Relaxed structures from a DFT study of the etch step (*NH)SiF(CH3)2 + HCl(g) → *NH2 + SiClF(CH3)2(g) (HCl breaking the last Si-N back bond) on α-cristobalite SiO2(101) with 4.9 single silanols per nm²

They can include metastable forms, forms that only their symmetry keeps from distorting, and reference structures, such as a clean host or a free molecule. Many lattices were held, and may come from another functional. Learned potentials proposed many of the starting structures, and made any amorphous part.

A slab (2 C, 1 Cl, 1 F, 23 H, 1 N, 63 O and 33 Si atoms), relaxed in r2SCAN+rVV10 with the first 40 atoms held:
124
Lattice="12.8567 0 0 -2.0524 12.6918 0 0 0 27.5" pbc="T T F"
H 7.08 2.814 6
H 3.353 5.987 6
H -0.375 9.16 6
H 8.755 12.333 6
H 1.73 0.184 6.474
H 10.859 3.357 6.474
H 7.132 6.53 6.474
H 3.405 9.703 6.474
O 5.86 1.102 7.332
O 2.133 4.275 7.332
O 11.262 7.448 7.332
O 7.535 10.621 7.332
Si 6.589 2.542 7.355
Si 2.862 5.715 7.355
Si -0.866 8.888 7.355
Si 8.264 12.061 7.355
Si 2.254 0.295 7.843
O 9.267 0.518 7.773
Si 11.383 3.467 7.843
O 5.539 3.691 7.773
Si 7.656 6.64 7.843
O 1.812 6.864 7.773
Si 3.929 9.813 7.843
O 10.941 10.037 7.773
O 0 2.816 7.898
O 9.129 5.989 7.898
O 5.402 9.162 7.898
O 1.675 12.335 7.898
Si 5.232 0.017 8.345
O 2.383 1.84 8.29
Si 1.505 3.19 8.345
O 11.512 5.013 8.29
Si 10.634 6.363 8.345
O 7.785 8.186 8.29
Si 6.907 9.536 8.345
O 4.058 11.358 8.29
O 7.806 2.577 8.414
O 4.078 5.75 8.414
O 0.351 8.923 8.414
O 9.481 12.096 8.414
Si 10.776 11.238 8.847
Si 9.107 1.721 8.851
O 10.409 2.677 8.866
Si 5.375 4.892 8.85
O 6.682 5.844 8.867
Si 1.651 8.065 8.853
O 2.954 9.023 8.865
O -0.772 12.187 8.868
O 5.246 0.645 9.831
O 1.532 3.835 9.823
O 10.688 6.987 9.831
O 6.936 10.165 9.835
O 5.157 4.319 10.346
O 1.474 7.484 10.349
O 10.535 10.65 10.33
O 8.924 1.151 10.35
O 5.569 8.432 11.243
Si 4.675 0.394 11.316
O 0.212 2.11 11.273
Si 0.932 3.559 11.294
O 9.278 5.288 11.256
Si 10.069 6.7 11.287
Si 6.328 9.86 11.295
O 1.885 11.651 11.368
O 9.026 7.886 11.639
O 3.643 1.568 11.708
O -0.122 4.723 11.674
O 5.295 11.028 11.713
Si -1.721 10.814 11.823
Si 9.48 1.318 11.863
Si 5.725 4.471 11.854
Si 1.998 7.662 11.872
O -0.256 10.149 11.883
O 10.957 0.697 12.015
O 7.194 3.817 11.962
O 3.473 7.023 12.051
O -1.58 12.364 12.243
O 9.575 2.869 12.312
Si 8.71 4.229 12.347
O 5.872 6.026 12.286
O 2.129 9.217 12.287
O 5.909 0.458 12.362
Si 12.493 1.051 12.361
O 2.129 3.609 12.378
O 11.225 6.713 12.411
Si 5.007 7.393 12.358
O 7.509 9.853 12.405
Si 1.23 10.559 12.373
O 8.481 0.497 12.829
Si 3.418 2.741 12.807
Si -0.293 5.877 12.808
O 0.97 6.88 12.835
Si 8.858 9.04 12.757
O 10.134 10.024 12.831
Si 5.127 12.229 12.786
O 4.729 3.692 12.861
O 8.858 4.833 13.849
O 5.152 8.071 13.837
O -0.267 1.676 13.856
O 1.091 11.117 13.88
H 8.64 5.76 13.997
H 0.617 1.807 14.224
H 6.03 8.036 14.233
O 8.618 8.314 14.207
O 3.046 2.135 14.264
O -0.421 5.26 14.295
H 1.805 11.565 14.346
N 4.818 11.594 14.339
H 11.804 4.547 14.426
H 4.819 10.582 14.42
H 6.759 2.056 14.644
H 3.623 1.483 14.681
H 9.288 8.456 14.88
F 4.732 0.071 15.519
H 8.149 1.547 15.602
C 7.057 1.558 15.573
Si 4.305 12.547 15.659
H 6.693 2.17 16.403
H 4.064 10.649 17.189
C 4.534 11.636 17.253
H 5.601 11.505 17.454
H 4.083 12.185 18.084
H 5.006 10.242 19.267
Cl 5.491 9.498 20.19

A slab (17 H, 1 N, 63 O and 32 Si atoms), relaxed in r2SCAN+rVV10 with the first 40 atoms held:
113
Lattice="12.8567 0 0 -2.0524 12.6918 0 0 0 27.5" pbc="T T F"
H 7.08 2.814 6
H 3.353 5.987 6
H -0.375 9.16 6
H 8.755 12.333 6
H 1.73 0.184 6.474
H 10.859 3.357 6.474
H 7.132 6.53 6.474
H 3.405 9.703 6.474
O 5.86 1.102 7.332
O 2.133 4.275 7.332
O 11.262 7.448 7.332
O 7.535 10.621 7.332
Si 6.589 2.542 7.355
Si 2.862 5.715 7.355
Si -0.866 8.888 7.355
Si 8.264 12.061 7.355
Si 2.254 0.295 7.843
O 9.267 0.518 7.773
Si 11.383 3.467 7.843
O 5.539 3.691 7.773
Si 7.656 6.64 7.843
O 1.812 6.864 7.773
Si 3.929 9.813 7.843
O 10.941 10.037 7.773
O 0 2.816 7.898
O 9.129 5.989 7.898
O 5.402 9.162 7.898
O 1.675 12.335 7.898
Si 5.232 0.017 8.345
O 2.383 1.84 8.29
Si 1.505 3.19 8.345
O 11.512 5.013 8.29
Si 10.634 6.363 8.345
O 7.785 8.186 8.29
Si 6.907 9.536 8.345
O 4.058 11.358 8.29
O 7.806 2.577 8.414
O 4.078 5.75 8.414
O 0.351 8.923 8.414
O 9.481 12.096 8.414
Si 10.776 11.238 8.849
Si 9.108 1.721 8.852
O 10.409 2.678 8.863
Si 5.379 4.892 8.852
O 6.68 5.848 8.865
Si 1.65 8.066 8.854
O 2.954 9.02 8.868
O -0.772 12.187 8.868
O 5.258 0.623 9.841
O 1.54 3.834 9.823
O 10.674 7.017 9.817
O 6.909 10.171 9.828
O 5.19 4.308 10.348
O 10.531 10.66 10.338
O 8.94 1.154 10.354
O 1.445 7.5 10.356
O 0.134 2.125 11.23
O 9.192 5.352 11.195
Si 9.989 6.76 11.248
Si 4.622 0.39 11.304
Si 0.882 3.562 11.265
O 5.453 8.545 11.287
Si 6.251 9.957 11.285
O 1.745 11.682 11.305
O 3.613 1.615 11.621
O -0.163 4.747 11.603
O 8.972 7.964 11.586
O 5.259 11.183 11.626
Si 9.43 1.391 11.881
Si 5.677 4.534 11.878
Si 1.92 7.677 11.894
Si 11.045 10.834 11.861
O -0.346 10.175 12.009
O 10.897 0.766 12.136
O 7.151 3.923 12.122
O 3.395 7.068 12.112
O 9.558 2.962 12.24
O 5.79 6.103 12.234
Si 8.694 4.319 12.348
O 2.019 9.234 12.328
O -1.656 12.391 12.266
O 5.769 0.392 12.437
Si 12.453 1.099 12.373
O 2.042 3.599 12.392
O 11.145 6.751 12.382
Si 4.934 7.466 12.386
O 7.436 9.958 12.388
Si 1.169 10.607 12.363
Si -0.399 5.877 12.741
Si 8.737 9.072 12.745
O 8.373 0.649 12.842
Si 3.371 2.747 12.753
O 4.633 3.755 12.84
O 0.875 6.87 12.835
O 10.019 10.059 12.845
Si 5.087 12.289 12.819
O -0.156 1.786 13.833
O 8.917 5.031 13.802
O 1.304 11.331 13.82
O 5.09 8.084 13.881
H 0.76 1.762 14.149
H 9.822 4.984 14.146
O 3.02 2.042 14.181
O -0.76 5.16 14.16
H 8.674 7.41 14.244
H 5.995 8.206 14.198
O 8.398 8.332 14.155
H -0.398 4.278 14.312
H 3.497 1.231 14.39
N 4.991 11.606 14.358
H 4.527 10.719 14.493
H 1.16 10.789 14.6
H 5.776 11.705 14.982

A slab (2 C, 1 Cl, 1 F, 23 H, 1 N, 63 O and 33 Si atoms), relaxed in r2SCAN+rVV10 with the first 40 atoms held:
124
Lattice="12.8567 0 0 -2.0524 12.6918 0 0 0 27.5" pbc="T T F"
H 7.08 2.814 6
H 3.353 5.987 6
H -0.375 9.16 6
H 8.755 12.333 6
H 1.73 0.184 6.474
H 10.859 3.357 6.474
H 7.132 6.53 6.474
H 3.405 9.703 6.474
O 5.86 1.102 7.332
O 2.133 4.275 7.332
O 11.262 7.448 7.332
O 7.535 10.621 7.332
Si 6.589 2.542 7.355
Si 2.862 5.715 7.355
Si -0.866 8.888 7.355
Si 8.264 12.061 7.355
Si 2.254 0.295 7.843
O 9.267 0.518 7.773
Si 11.383 3.467 7.843
O 5.539 3.691 7.773
Si 7.656 6.64 7.843
O 1.812 6.864 7.773
Si 3.929 9.813 7.843
O 10.941 10.037 7.773
O 0 2.816 7.898
O 9.129 5.989 7.898
O 5.402 9.162 7.898
O 1.675 12.335 7.898
Si 5.232 0.017 8.345
O 2.383 1.84 8.29
Si 1.505 3.19 8.345
O 11.512 5.013 8.29
Si 10.634 6.363 8.345
O 7.785 8.186 8.29
Si 6.907 9.536 8.345
O 4.058 11.358 8.29
O 7.806 2.577 8.414
O 4.078 5.75 8.414
O 0.351 8.923 8.414
O 9.481 12.096 8.414
Si 9.106 1.724 8.844
Si 1.645 8.064 8.849
O 10.412 2.672 8.869
Si 5.377 4.894 8.853
O 6.682 5.846 8.865
O 2.954 9.017 8.867
Si 10.781 11.236 8.854
O -0.773 12.194 8.866
O 5.264 0.658 9.831
O 1.532 3.823 9.829
O 10.717 6.993 9.819
O 6.9 10.148 9.847
O 8.902 1.163 10.348
O 5.186 4.311 10.349
O 1.395 7.483 10.329
O 10.592 10.659 10.35
O 9.284 5.324 11.244
O 1.868 11.597 11.236
Si 4.648 0.343 11.283
O 0.209 2.107 11.297
Si 0.928 3.557 11.299
Si 10.088 6.735 11.274
Si 6.374 9.845 11.344
O 5.62 8.426 11.376
O 9.079 7.946 11.588
O 3.595 1.489 11.71
O -0.11 4.722 11.687
Si 9.487 1.36 11.842
O 3.472 6.945 11.829
Si 2.006 7.612 11.823
O 5.325 11.016 11.783
Si 5.737 4.479 11.864
Si -1.711 10.813 11.866
O 10.939 0.688 11.983
O 7.216 3.844 12.004
O -0.228 10.188 12.003
O 2.159 9.168 12.248
O 9.592 2.902 12.298
O 5.84 6.014 12.333
Si 1.312 10.53 12.334
O -1.582 12.373 12.282
O 5.849 0.372 12.38
Si 12.466 1.047 12.367
O 2.139 3.581 12.376
Si 8.738 4.278 12.354
O 11.251 6.734 12.39
Si 4.931 7.361 12.399
O 7.588 9.928 12.398
O 8.468 0.558 12.829
Si 3.431 2.701 12.768
O 4.739 3.64 12.83
Si -0.289 5.888 12.812
O 1.016 6.837 12.833
Si 8.88 9.02 12.786
Si 5.145 12.274 12.752
O 10.156 10.02 12.859
O 8.937 4.889 13.846
O 1.579 11.148 13.823
O 12.474 1.658 13.869
O 4.721 7.926 13.875
H 8.714 5.817 14.014
O 8.664 8.166 14.136
H 1.091 11.939 14.079
H 0.459 1.929 14.248
O 3.166 1.98 14.215
O -0.466 5.269 14.294
H 7.039 2.353 14.359
H 11.51 4.946 14.516
H 5.389 8.35 14.464
N 4.91 11.759 14.451
H 3.943 11.422 14.557
H 5.522 10.914 14.743
H 8.045 8.565 14.796
H 5.49 1.8 15.002
H 3.202 2.541 14.996
C 6.549 1.924 15.237
H 9.676 0.675 15.29
Cl 6.488 9.526 15.706
Si 7.296 0.329 15.757
C 9.083 0.337 16.145
H 6.641 2.647 16.053
H 7.371 12.034 16.439
H 9.264 1.032 16.971
F 4.385 12.429 16.961

A slab (2 C, 1 Cl, 1 F, 23 H, 1 N, 63 O and 33 Si atoms), relaxed in r2SCAN+rVV10 with the first 40 atoms held:
124
Lattice="12.8567 0 0 -2.0524 12.6918 0 0 0 27.5" pbc="T T F"
H 7.08 2.814 6
H 3.353 5.987 6
H -0.375 9.16 6
H 8.755 12.333 6
H 1.73 0.184 6.474
H 10.859 3.357 6.474
H 7.132 6.53 6.474
H 3.405 9.703 6.474
O 5.86 1.102 7.332
O 2.133 4.275 7.332
O 11.262 7.448 7.332
O 7.535 10.621 7.332
Si 6.589 2.542 7.355
Si 2.862 5.715 7.355
Si -0.866 8.888 7.355
Si 8.264 12.061 7.355
Si 2.254 0.295 7.843
O 9.267 0.518 7.773
Si 11.383 3.467 7.843
O 5.539 3.691 7.773
Si 7.656 6.64 7.843
O 1.812 6.864 7.773
Si 3.929 9.813 7.843
O 10.941 10.037 7.773
O 0 2.816 7.898
O 9.129 5.989 7.898
O 5.402 9.162 7.898
O 1.675 12.335 7.898
Si 5.232 0.017 8.345
O 2.383 1.84 8.29
Si 1.505 3.19 8.345
O 11.512 5.013 8.29
Si 10.634 6.363 8.345
O 7.785 8.186 8.29
Si 6.907 9.536 8.345
O 4.058 11.358 8.29
O 7.806 2.577 8.414
O 4.078 5.75 8.414
O 0.351 8.923 8.414
O 9.481 12.096 8.414
Si 9.106 1.723 8.847
Si 1.645 8.064 8.848
O 10.412 2.672 8.867
Si 5.377 4.894 8.853
O 6.681 5.846 8.866
O 2.954 9.017 8.868
Si 10.781 11.236 8.854
O -0.772 12.193 8.866
O 5.257 0.656 9.833
O 1.532 3.829 9.826
O 10.712 6.991 9.821
O 6.908 10.146 9.846
O 5.181 4.312 10.349
O 1.396 7.484 10.329
O 10.588 10.657 10.348
O 8.908 1.162 10.352
O 9.282 5.316 11.245
O 1.871 11.587 11.238
Si 4.649 0.335 11.287
O 0.221 2.093 11.277
Si 0.926 3.549 11.293
Si 10.086 6.726 11.277
Si 6.375 9.837 11.338
O 5.622 8.417 11.363
O 9.076 7.935 11.601
O 3.594 1.473 11.729
O -0.119 4.706 11.688
O 3.472 6.942 11.832
Si 2.005 7.605 11.823
O 5.321 11.008 11.765
Si 9.491 1.355 11.851
Si 5.735 4.474 11.863
Si -1.714 10.807 11.864
O 10.948 0.692 11.985
O 7.213 3.837 11.997
O -0.231 10.177 11.996
O 9.589 2.898 12.303
O 5.838 6.008 12.339
O 2.156 9.161 12.258
Si 1.306 10.521 12.331
O -1.576 12.366 12.281
O 5.853 0.363 12.38
Si 12.477 1.045 12.361
O 2.14 3.579 12.367
Si 8.733 4.271 12.356
O 11.252 6.72 12.391
Si 4.935 7.358 12.395
O 7.581 9.917 12.402
Si 5.152 12.262 12.742
O 8.471 0.544 12.827
Si 3.428 2.699 12.769
O 4.738 3.633 12.829
Si -0.289 5.874 12.812
O 1.015 6.825 12.828
Si 8.876 9.016 12.793
O 10.153 10.015 12.856
O 8.92 4.886 13.846
O 1.562 11.144 13.824
O 12.518 1.677 13.853
O 4.728 7.94 13.867
H 8.711 5.818 14.011
O 8.664 8.171 14.149
H 1.071 11.94 14.059
H 0.52 1.892 14.228
O 3.151 2 14.227
O -0.446 5.263 14.299
H 7.014 2.253 14.396
N 4.894 11.704 14.425
H 11.561 4.861 14.512
H 5.402 8.347 14.462
H 3.943 11.314 14.482
H 5.536 10.879 14.722
H 8.05 8.573 14.812
H 3.116 2.595 14.983
H 5.449 1.784 15.069
C 6.519 1.853 15.284
Cl 6.479 9.518 15.732
Si 7.194 0.223 15.79
F 8.773 0.299 15.897
H 6.66 2.573 16.096
H 3.319 11.996 17.146
C 4.393 12.156 17.281
H 4.864 11.193 17.491
H 6.579 0.116 18.149
